Simulation summary

MgScPtAu (F-43m), on the lattice of MgScPtCu
functional: HSE06
D(E) averaged from about 0.2 eV below to about 0.2 eV above EF: 0.364 states/eV per atom
average Fermi velocity: 10.04 10⁵ m/s

Ba1 N3 Ta1 (Cmcm)
functional: HSE06
formation energy per atom: -0.79 eV/atom

Cu2CdI4 (I-42m)
functional: GFN1-xTB (tight binding)
volume: 33.4 A^3/atom

CuAgZnSiSTe3 (P1), -1.6% biaxial strain in the (001) plane
functional: HSE06
lattice constant a: 5.773 Å
unit cell dimension b: 5.814 Å
cell length c: 7.297 Å
mass density: 5.494 g/cm^3
nearest-neighbor distance averaged over all atoms: 2.396 Å
distance from silver to the closest atom in its first coordination shell: 2.514 Å

Rh1 Ta2 (I4/mcm)
functional: vdW-DF-C09
D(E) averaged from about 0.2 eV below to about 0.2 eV above EF: 0.731 states/eV per atom

W2Mo4RuAg (Pmmm)
functional: LDA
remark: doubtful: it includes the strain energy of another functional's geometry
formation energy per atom: 0.25 eV/atom

Ca3Sn2PbTe6 (C2/m)
functional: HSE06
volume: 32.8 A^3/atom

Ca1 P2 Pd2 (P4/mmm)
functional: PBEsol
formation energy per atom: -0.88 eV/atom

FeB-type TiSi
functional: HSE06
formation energy per atom: -0.83 eV/atom
lab value: formation enthalpy -159 kJ/mol

Ag1 Ca1 La1 Te3 (P2₁/m)
functional: PBEsol
electron effective mass: 0.38 m0

Al1 Au2 Cu1 (Cmmm)
functional: HSE06
remark: doubtful: it includes the strain energy of another functional's geometry
formation energy per atom: -0.28 eV/atom

As1 Cd1 P1 (C2)
functional: PET-MAD-S 1.6 (machine-learned potential)
lowest zone-centre optic mode frequency (negative when imaginary): 58.48 cm⁻¹
orientation-averaged phonon thermal conductivity at 300 K: 3.492 W m⁻¹ K⁻¹
κl,avg (300 K, no isotope scattering): 3.531 W m⁻¹ K⁻¹

Cu1 S7 Sn1 Y3 (P6₃)
functional: HSE06
lattice constant a: 9.723 Å
cell length c: 6.232 Å
mass density: 4.383 g/cm^3
nearest-neighbor distance averaged over all atoms: 2.418 Å
lab value: a = 9.67 Å (hexagonal), density 4.468 g/cm³ (hexagonal, calculated from X-ray cell)

S1 Se1 Zn2 (P4̄m2)
functional: LDA
remark: without LO-TO splitting
ω_max(Γ): 328 cm⁻¹

Ca1 K2 S4 Sn2 (C2/m), +3.6% biaxial strain in the (100) plane, other dimensions held
functional: WC
theoretical smallest direct gap: 1.020 eV

HfCo2B2 (I4/mmm)
functional: HSE06
theoretical band gap Eg: 0.00 eV

Cs2CaSe2 (Ibam)
functional: DD-PBE0
theoretical smallest direct gap: 4.382 eV

O4 Sc1 Ta1 (Cmmm)
functional: SG4
directional harmonic mean hole mass ⟨1/mh*⟩⁻¹: 2.140 m0
shear modulus (VRH average): 94.56 GPa
E_VRH: 245.2 GPa
ν_VRH: 0.297
longitudinal sound speed in the polycrystalline material: 6.947 km/s

Hf1 O3 Sr1 (Cmcm), +2% biaxial strain in the (001) plane, other dimensions held
functional: r2SCAN
nearest-neighbor distance averaged over all atoms: 2.210 Å
distance from strontium to the closest atom in its first coordination shell: 2.592 Å
longest Sr–neighbour distance in the first coordination sphere: 2.808 Å

Au1 In1 O2 (R3̄m)
functional: WC
volume: 14.9 A^3/atom

Bi1 O4 Rb2 Sb1 (C2), -3% uniaxial strain along [100]
functional: r2SCAN
remark: without LO-TO splitting
ω_max(Γ): 614 cm⁻¹

Fe1 Mn2 Pb1 (P4/mmm)
functional: BEEF-vdW
lowest zone-centre optic mode frequency (negative when imaginary): 105.9 cm⁻¹

Cd2 Mg2 Se5 Zn1 (I4̄m2)
functional: TPSSh
theoretical band gap Eg: 2.16 eV

Ag1 In2 Ni1 (P3̄m1)
functional: optB86b-vdW
D(E) averaged from about 0.4 eV below to about 0.4 eV above EF: 0.488 states/eV per atom